DFT results

1. BO3Tl3 (P63/m): r2SCAN meta-GGA calculated smallest valence-to-conduction band gap at the same k-point 1.790 eV
2. Al2OSc6 (Fm-3m): TM D(E) averaged from about 0.2 eV below to about 0.2 eV above EF 1.016 states/eV per atom
3. Ti2Ge2O7 (C2/m): TM D(E) averaged from about 0.4 eV below to about 0.4 eV above EF 0.387 states/eV per atom, spin polarization near the Fermi level 46.29 %, max. atomic spin moment ms 0.727 μ_B
4. WAl (Fd-3m): HSE06 hybrid DFT (remark: without LO-TO splitting) top zone-centre optical mode 359 cm⁻¹
5. CrRh4 (I4/m), +0.5% uniaxial strain along [100]: DFT (PBEsol) total magnetic moment per atom 0.3 μ_B/atom
6. Pd5Pt3 (R-3m): EAM (force field) lowest zone-center optical phonon frequency (negative if imaginary) 78.68 cm⁻¹
7. In2SSnTe2 (P3m1): rev-vdW-DF2 (remark: without LO-TO splitting) top zone-centre optical mode 166 cm⁻¹
8. LiS5Se3 (P1): HSEsol calculated E_gap 0.0 eV
9. PdScSnZn (F-43m): HSE12s+SOC D(E) averaged from about 0.2 eV below to about 0.2 eV above EF 0.396 states/eV per atom, average Fermi velocity 7.042 10⁵ m/s
10. CdMg2S5Zn2 (I-4m2), -1.5% biaxial strain in the (001) plane: r2SCAN meta-GGA static dielectric constant 8
11. Br2Cl2ORbV (C2): B1WC calculated E_gap 2.0 eV
12. At3Ba4H4I (I4mm): SCAN+rVV10 enthalpy of formation -1.5 eV per atom
13. Pt2Sc3Zn (P4/mmm): r2SCAN meta-GGA average volume per atom 18 Å3/atom
14. AlScYZn (F-43m): DFT-LDA enthalpy of formation -0.4 eV per atom
15. FK (Fm-3m), -0.8% biaxial strain in the (111) plane: HSE06 hybrid DFT cell parameter a 5.361 Å, density ρ 2.505 g cm⁻³, mean NN distance 2.681 Å, smallest first-neighbour distance of fluorine 2.681 Å, largest F–ligand distance in the first coordination shell 2.681 Å, perpendicular strain ε⊥ along the (111) normal 0.685 % [observed: unstrained FK (Fm-3m): a = 5.34 Å (298 K, x-ray diffraction); unstrained FK (carobbiite, Fm-3m): density = 2.48 g/cm³]
16. LiO2Rb (P63/mmc): r2SCAN meta-GGA calculated E_gap 2.1 eV
17. AgAuY2 (Fm-3m): WC enthalpy of formation -0.6 eV per atom
18. FH4K5 (C2/m): r2SCAN meta-GGA average volume per atom 22 Å3/atom
19. Al5As6In2Sb (R3m), -1.5% biaxial strain in the (0001) plane: HSE06 hybrid DFT calculated smallest valence-to-conduction band gap at the same k-point 0.327 eV
20. GaMn4Pb4Zn3 (Amm2): PBEsol+DMFT (remark: not the ground state) largest screened d-shell local moment in the paramagnetic phase 3.404 μ_B, max. d-shell μ_inst 3.566 μ_B
21. GaPt2Sc (P4/mmm): PET-OMAD-S (machine-learned potential) enthalpy of formation -0.9 eV per atom
22. LaLuSe3 (Pnma): HSE06 hybrid DFT (remark: doubtful: it includes the strain energy of another functional's geometry) enthalpy of formation -2.2 eV per atom
23. BaF6Sn (Fm-3m), -0.8% biaxial strain in the (001) plane: PBEsol+D3 elastic strain energy 1.222 meV/atom, half-trace of the in-plane stress tensor (compression negative) -1.087 GPa
24. Al2SeSi (I-42d): HSE06 hybrid DFT calculated smallest valence-to-conduction band gap at the same k-point 1.990 eV